Pb2HgSn2S5 [R-3m] / optB86b-vdW (remark: doubtful: the gap is so narrow that the bands may be inverted) / hole effective mass (harmonic mean over directions) 0.453 m0
CsRb2MgCl5 [Immm] / hybrid DFT (HSE06) / calculated lowest direct bandgap 6.035 eV
triclinic Al4Sr6AsP7 [P1] / DFT-PBEsol (remark: doubtful) / static dielectric constant κ 16.6
MnCuPt8 [P4/m] / DFT-PBEsol (remark: not the ground state) / magnetization M 0.43 μB per atom
orthorhombic Ir2NbZr2 [Immm] / DFT (r2SCAN) / GH 48.95 GPa / VRH Young's modulus 135.2 GPa / VRH Poisson's ratio 0.381 / polycrystalline longitudinal sound velocity 4.717 km s⁻¹ / polycrystalline transverse sound velocity 2.070 km s⁻¹ / elastic-constant Debye temperature TD 259.9 K
Mg2Zn3SSe4 [R3m] / DFT (LDA) / calculated electronic band gap 1.27 eV
tetragonal Zn3AuZr4 [P4/mmm] / PET-OMat-S (machine-learned potential) / min. optical phonon freq. at Γ (imag. as negative) 53.47 cm⁻¹
cubic AuBa2P [Fm-3m], (111) in-plane biaxial strain of +0.75% / DFT-PBEsol / min. optical phonon freq. at Γ (imag. as negative) 60.98 cm⁻¹